Within RPBE ΔSCF on r²SCAN+rVV10 geometries, a surface Mo atom (bonded to O and 10 Mo, and to Cl of the adsorbate; 1.1 Å below the adsorbate-free surface's top heavy atom; one of 2 alike) beside intact adsorbed AlCl3 on Mo(110)-(2×1) with 0.5 ML of O in threefold hollow sites (surface coverage 0.89 nm⁻²) (remark: its lab check passed, but had no case like this; at best metastable, as a reacted form is lower) is found to have a core-level Mo 3d5/2 binding energy (from the Fermi level, calibrated to one measured line) of 227.89 eV and a core-level Mo 3d5/2 binding-energy shift (relative to the substrate's own line) of 0.00 eV.
Within LAK on r²SCAN geometries, an O atom (bonded to 1 Ga and 2 Zn at 1.85 to 2.01 Å) in amorphous phase of In-Ga-Zn-O with 2:2:1 cation stoichiometry (defect-free, melt-quenched sample 2) (remark: such values missed their lab check; a learned potential made the glass; the sign means little, as η is near 1) is found to have a quadrupole coupling C_Q of ¹⁷O of -4.31 MHz.
CH2CHCCH on Rh(211) was studied in rev-vdW-DF2 (remark: this method missed its lab check on binding energies), where its harmonic free energy of adsorption at 10 Pa (200 °C) equals -2.46 eV, its harmonic free energy of adsorption at 10 Pa (300 °C) equals -2.15 eV and its harmonic free energy of adsorption at 10 Pa (400 °C) equals -1.85 eV.
Within r²SCAN-D4//ωB97X-D3(BJ), the gas-phase dissociative ionization e⁻ + GaF3(PMe3) → GaF2(PMe3) + F⁺ + 2 e⁻ (remark: not checked against measurements) is found to have a thermochemical threshold energy at 0 K of 23.07 eV.
AuTe2I in Pmma (r2SCAN structure, axes b < c < a) was studied in HSE06 (remark: without dispersion, so weakly bound layers or chains may lie too far apart; its Fermi surface is small, so slight doping could change this greatly), where its ballistic conductance per area (across the (001) plane) equals 0.0141 ×10¹⁵ S/m², its ballistic conductance per area (across the (100) plane) equals 0.0103 ×10¹⁵ S/m², its ballistic conductance per area (across the (010) plane) equals 0.0235 ×10¹⁵ S/m², its ballistic conductance per area (across the (110) plane) equals 0.0229 ×10¹⁵ S/m², its ballistic conductance per area (across the (101) plane) equals 0.0139 ×10¹⁵ S/m² and its ballistic conductance per area (across the (011) plane) equals 0.0210 ×10¹⁵ S/m².
The reaction Mo(PhEt)2 → Mo(PhEt)* + PhEt (Mo(PhEt)2 = bis(ethylbenzene)molybdenum) on OH-terminated amorphous Ta2O5 (4.7 OH nm⁻²) (1.27 nm² supercell) was studied in optB88-vdW//r²SCAN+rVV10 (remark: r2SCAN+rVV10 missed its lab check on barriers; a lower path may exist; from a constrained structure, not a true saddle; one patch of a glass that a learned potential made; the slab has a lower form), where its transition-state energy (relative to the separated reactants) equals 0.81 eV.
the gas-phase dissociative electron attachment e⁻ + GaEtCl2 → GaEtCl + Cl⁻ was studied in B2GP-PLYP-D3(BJ)//ωB97X-D3(BJ) (remark: not checked against measurements), where its thermochemical threshold energy at 0 K equals 0.83 eV.
An O atom (bonded to 3 In and 1 Zn; 2.91 Å from the defect) at interstitial H (charge +1; as a hydroxyl; nearest metals In at 2.6 Å, In at 2.6 Å, Ga at 2.7 Å, In at 3.1 Å and Zn at 3.2 Å) in amorphous phase of In-Ga-Zn-O with 10:1:1 cation stoichiometry was studied in r2SCAN (remark: not checked against measurements; a learned potential made the glass; without the cell's charged background, about 0.2 eV higher per unit of positive charge; with the core hole its sign may differ), where its initial-state O 1s binding-energy shift (relative to its element's mean in the defect-free film) equals 0.49 eV and its initial-state O 1s binding-energy shift (relative to the same atom without the defect) equals -0.04 eV.
Within HISS + one-dimensional multiphonon theory with HSE06 coupling, the C(O)–H(i) center in baddeleyite-type HfO2 (at the O site with 3 Hf neighbors (average distance 2.08 Å), spin moment 1 μB in the +2 charge state and 0 μB in the +1 charge state) (remark: it has rearranged away from the named sites; one charge is never the lowest (negative U); other routes probably dominate; such values missed their lab check badly, and real capture can be far faster) is found to have a direct multiphonon capture cross-section at 300 K (electron capture at charge +2) of 1e-24 cm².
Within PBEsol, rutile-phase TiO2 with 4 substitutional Si on the Ti sublattice per 8-formula-unit supercell (SQS, no configurational averaging, zero stress, space group: Cm, axes: ideal rutile cell, a ≤ b) (remark: not checked against measurements; undoped rutile TiO2 comes out much too soft; includes local shifts around the defects) is found to have a mean polar displacement of Ti along a of 0.055 Å, a mean polar displacement of Ti along b of 0.055 Å and a mean polar displacement of Ti along c of 0.001 Å.
Within r2SCAN, AlN (wurtzite), B content 8.33% of cation sites ((0001) thin film under +3% biaxial strain, one quasirandom Al44B4N48 supercell) (remark: not checked against measurements) is found to have a static permittivity perpendicular to c (at fixed strain) of 9.13 and a static permittivity along c (at fixed strain) of 10.15.
layered hexagonal (held flat) GaN with Mg on 25% of the cation sites and Zr on 25% of the cation sites (stress-free, one quasi-random Ga24Mg12Zr12N48 cell) was studied in LDA (remark: not checked against measurements), where its energy relative to the wurtzite phase equals 101.2 meV per formula unit.
Within LAK ΔSCF on r²SCAN geometries, a Ti atom (bonded to 2 C at 2.04 to 2.08 Å and 4 Al at 2.79 to 3.10 Å; 4.1 Å into the electrode from the electrode's outer plane) in a stack of Ti3AlC(001)/a-HfO2/Ti3AlC(001) MIM structure (remark: atoms' shifts narrowly missed their lab check; one small model of the interface; the stack's own moments are left out) is found to have a core-level Ti 2p3/2 binding energy (from the Fermi level, calibrated to one measured line) of 454.20 eV and a core-level Ti 2p binding-energy shift (relative to the mean line inside the electrode) of 0.03 eV.
The point defect Ta(Hf) in hafnium zirconium oxide HfZrO4 in Cmmm, no. 65 was studied in DD-RSH-CAM (remark: this method missed its lab check on levels), where its zero phonon line (hole capture at charge 0) equals 5.20 eV, its relaxation energy (hole capture at charge 0) equals 1.18 eV, its mean phonon energy (hole capture at charge 0) equals 81 meV, its lower bound on the Huang Rhys factor (hole capture at charge 0) equals 14.6, its classical barrier to nonradiative capture (hole capture at charge 0) equals 3.42 eV and its emission peak if radiative (hole capture at charge 0) equals 4.02 eV.
Within LC-ωPBE-D3(BJ)/SMD//B3LYP-D4, the aqueous Sn(OH)3-OSn(OH)3 + HF reaction (Sn–O cleavage, SnO2 cluster model) (plus 3 explicit H2O, etchant conc. 1 M, route beginning with attachment of the incoming group to the metal) (remark: this method missed its lab check; includes the metal's uptake of water; the metal may hold too few waters; forms with a further bridge, which can be much lower, were left out) is found to have a Gibbs energy of the reactant complex relative to the separated reactants (25 °C) of -72.0 kJ/mol, a Gibbs energy of the first transition state relative to the separated reactants (Sn-F forms and 2 H transfers, 25 °C) of -52.2 kJ/mol, a Gibbs energy of the intermediate relative to the separated reactants (with the bond whole and a new group other than water on the metal, 25 °C) of -110.7 kJ/mol, a Gibbs energy of the second transition state relative to the separated reactants (Sn-O breaks, 25 °C) of -61.8 kJ/mol and a Gibbs energy of the product complex relative to the separated reactants (25 °C) of -82.2 kJ/mol.
Within HSE06 ΔSCF on r²SCAN+rVV10 geometries, a Ta atom (in C10H30N5Ta; bonded to 5 N, and to O of the surface) of reacted Ta(NMe2)5 (split into C8H24N4Ta (on Ga and O) and C2H6N (on Ga)) on bare amorphous InGaZnO4 (coverage 0.86 per nm²) (remark: not checked against measurements; one small patch, and a learned potential made the glass; other products may be lower; less sure for a transition metal in a compound) is found to have a core-level Ta 4f7/2 binding-energy shift (relative to Ta bonded to 5 N in gaseous Ta(NMe2)5) of 1.55 eV.
Within ωB97M-V//ωB97X-D3(BJ), the gas-phase dissociative electron attachment e⁻ + SiMeBr2 → SiMeBr⁻ + Br (remark: not checked against measurements) is found to have a thermochemical threshold energy at 0 K of 1.60 eV.
A surface Ti atom (bonded to 5 N, and to Si of the adsorbate; 0.1 Å below the adsorbate-free surface's top heavy atom) beside reacted SiHCl3 (split into Cl2HSi (on Ti) and Cl (on Ti)) on bare, unpassivated (100) TiN (surface coverage 0.86 nm⁻²) was studied in RPBE ΔSCF on r²SCAN+rVV10 geometries (remark: its lab check passed, but had no case like this; other products may be lower), where its core-level Ti 2p3/2 binding-energy shift (relative to the substrate's own line) equals -0.02 eV.
Within scalar-relativistic LDA, an isolated system of one neutral germanium atom and one neutral osmium atom (zero of energy at infinitely separated atoms, lowest electronic state obtained) (remark: not checked against measurements) is found to have an interaction energy (0.8 Å apart) of 477.5 eV and an interaction energy (0.9 Å apart) of 288.3 eV.
An O atom (neighbours In at 2.09 Å (which has 5 O), In at 2.15 Å (7 O), Zn at 2.17 Å (5 O), In at 2.18 Å (5 O)) in amorphous In-Ga-Zn oxide (In:Ga:Zn = 3:1:2) (defect-free, quenched sample 7) was studied in LAK ΔSCF on r²SCAN geometries (remark: not checked against measurements; a learned potential made the glass), where its core-level O 1s binding-energy shift (relative to its element's mean in the defect-free film) equals 0.00 eV.
An ordered alloy formed by replacing 1 out of every 16 Si atoms with C in Si in Fd-3m, no. 227 (neutral Si15C supercell, space group F-43m, uniaxial tension along [111], all other stress components relaxed) was studied in r2SCAN (remark: the structure may change to another form before the highest stress), where its transverse strain (along [1-10], at 10.6% tensile strain) equals -1.4 %, its transverse strain (along [1-10], at 11.2% tensile strain) equals -1.4 %, its transverse strain (along [1-10], at 12.5% tensile strain) equals -1.6 %, its transverse strain (along [1-10], at 15% tensile strain) equals -1.6 %, its transverse strain (along [1-10], at 17.5% tensile strain) equals -1.7 % and its transverse strain (along [1-10], at 18.8% tensile strain) equals -1.7 %.
the reaction cyclo[CH2CH2CH2CH2CH2]* → cyclo[CH2CH2CH2CH2CH]* + H* on Si-terminated hexagonal MoSi2(10-11) was studied in RPBE//rev-vdW-DF2 (remark: the barrier may be too low, as DFT didn't follow the whole path; the reactant is unbound in this method, so this means little), where its activation barrier from the adsorbed reactant equals 1.80 eV.
Within RPBE//rev-vdW-DF2, the reaction AlH(N(CH3)3)* → AlH* + N(CH3)3* on Al-terminated γ-TiAl(110) (remark: this method puts whole depositions too far uphill) is found to have a reaction energy (each species adsorbed separately) of -0.21 eV.
Within transition-state theory on PBEsol with r²SCAN+rVV10's prefactor, one adsorbed W atom on an Ag(111) substrate (remark: the same calculation in r2SCAN+rVV10 missed its lab check on barriers; only a scale, as the barrier is under 3 kT) is found to have a rate per path of hopping in the easiest direction (25 °C) of 2.9e+11 s⁻¹, a rate per path of hopping in the easiest direction (100 °C) of 3.8e+11 s⁻¹, a rate per path of hopping in the easiest direction (250 °C) of 5.1e+11 s⁻¹ and a rate per path of hopping in the easiest direction (400 °C) of 5.9e+11 s⁻¹.
Within rev-vdW-DF2, Ta substituting for one Ru atom at a depth of 3.0 Å in Ru(10-10) is found to have a height of Ta above the clean surface's top atoms of -2.98 Å, a displacement of Ta from the lattice site of 0.02 Å, a distance from Ta to the nearest Ru of 2.67 Å, a Bader charge of Ta of 1.26 e and a largest displacement of a host atom of 0.05 Å.
Within r²SCAN+rVV10, a free-standing (111) film of 8 cation layers cut from monoclinic (P21/c) ZrO2 (with 4 × (O replaced by 2 F) on each face per 49 Å² cell) (remark: not checked against measurements) is found to have a mean bond length of F bound to 1 cation (at the surface) of 1.89 Å, a mean Bader charge of F bound to 1 cation (at the surface) of -0.66 e, a mean bond length of F bound to 2 cations (at the surface) of 2.16 Å, a mean Bader charge of F bound to 2 cations (at the surface) of -0.75 e, a mean bond length of F bound to 3 cations (at the surface) of 2.25 Å and a mean Bader charge of F bound to 3 cations (at the surface) of -0.78 e.
Within scalar-relativistic r²SCAN, an isolated system of one neutral chlorine atom and one neutral iridium atom (lowest state identified, spin-unrestricted SCF) is found to have an expectation value of S² (0.3 Å apart) of 0.00, an expectation value of S² (0.35 Å apart) of 0.00, an expectation value of S² (0.4 Å apart) of 0.00, an expectation value of S² (0.45 Å apart) of 0.00, an expectation value of S² (0.5 Å apart) of 0.00 and an expectation value of S² (0.6 Å apart) of 0.00.
Within RPBE//rev-vdW-DF2, the reaction SiI2CH2CHCH2* → CH2CHCH2* + SiI2* on Si-terminated PtSi(011) (axes b < a < c) (remark: a lower path, on which other bonds change too, may exist) is found to have an activation barrier from the adsorbed reactant of 1.07 eV.
polar orthorhombic (Pca21) ZrO2 with Al on 6.25% of the cation sites and compensating vacancies on 1.56% of the O sites ((111) film at 0% biaxial strain, one quasi-random Zr30Al2O63 cell) was studied in r²SCAN+rVV10, where its mean Bader charge of Al equals 2.59 e, its mean Bader charge of Zr equals 2.69 e and its mean Bader charge of O equals -1.36 e.
Within HSE06, the Ca-Zn-Sn compound CaZnSn in P63/mmc, no. 194 (relaxed using the r2SCAN functional) (remark: its Fermi surface is small, so slight doping could change this greatly) is found to have a product ρλ of resistivity and mean free path (constant mean free path, along a) of 128 ×10⁻¹⁶ Ω m², a product ρλ of resistivity and mean free path (constant mean free path, along c) of 498 ×10⁻¹⁶ Ω m² and a product ρλ of resistivity and mean free path (constant mean free path, from the conductivity's mean over directions) of 170 ×10⁻¹⁶ Ω m².
Within ωB97M-V/SMD//B3LYP-D4 with no outer waters, the aqueous [CrCl2(H2O)4]⁺ ion (octahedral, spin multiplicity 4) is found to have a HOMO energy of -10.421 eV, a LUMO energy (may be a diffuse state) of -0.655 eV, a continuum solvation energy of -340.3 kJ/mol and a dipole moment (about the center of mass) of 3.34 D.
One H2O molecule in Ta3N5 in the amorphous state (at rest in the deepest energy well of a single cell, centered 2.05 Å from the closest atom of the undisturbed matrix, with a closest contact of 1.62 Å between H and N) was studied in r²SCAN+rVV10 (remark: a learned potential made the glass; bonds of the glass change; for the intact gas, which may also react with the glass), where its harmonic wavenumber of the guest with the glass held still (7th highest mode) equals 470 cm-1, its harmonic wavenumber of the guest with the glass held still (8th highest mode) equals 310 cm-1 and its harmonic wavenumber of the guest with the glass held still (9th highest mode) equals 290 cm-1.